First-principles data

Stillinger-Weber (force field) run on rhombohedral ordered Cd0.2Hg0.8S (R3m, rhombohedral) (remark: without LO-TO splitting) finished: highest-frequency Γ mode without LO–TO splitting = 367 cm^-1
PBEsol run on orthorhombic Se4 Sn1 Zr1 (Imma, orthorhombic) (remark: without LO-TO splitting) finished: highest-frequency Γ mode without LO–TO splitting = 245 cm^-1